arsenic–rubidium neutral-atom pair in isolation, lowest state identified, spin-unrestricted SCF / scalar-relativistic r²SCAN / net number of unpaired spins (1.3 Å apart): 0.00 / net number of unpaired spins (1.4 Å apart): 0.00 / net number of unpaired spins (1.5 Å apart): 0.00 / net number of unpaired spins (1.6 Å apart): 0.00 / net number of unpaired spins (1.8 Å apart): 0.00 / net number of unpaired spins (2 Å apart): 0.00
aluminum–tellurium neutral-atom pair in isolation, lowest state identified, spin-unrestricted SCF / scalar-relativistic r²SCAN / net number of unpaired spins (0.6 Å apart): 1 / net number of unpaired spins (0.7 Å apart): 1 / net number of unpaired spins (0.8 Å apart): 1 / net number of unpaired spins (0.9 Å apart): 1 / net number of unpaired spins (1 Å apart): 1 / net number of unpaired spins (1.1 Å apart): 1
zirconium–mercury neutral-atom pair in isolation, lowest state identified, spin-unrestricted SCF / scalar-relativistic r²SCAN / net number of unpaired spins (0.35 Å apart): 0.00 / net number of unpaired spins (0.4 Å apart): 4 / net number of unpaired spins (0.5 Å apart): 4 / net number of unpaired spins (0.6 Å apart): 4 / net number of unpaired spins (0.7 Å apart): 4 / net number of unpaired spins (0.8 Å apart): 2
rhodium–antimony neutral-atom pair in isolation, lowest state identified, spin-unrestricted SCF / scalar-relativistic ωB97M-V (remark: unlike r2SCAN's) / net number of unpaired spins (0.5 Å apart): 6 / net number of unpaired spins (0.6 Å apart): 2 / net number of unpaired spins (1.5 Å apart): 2 / net number of unpaired spins (2.2 Å apart): 2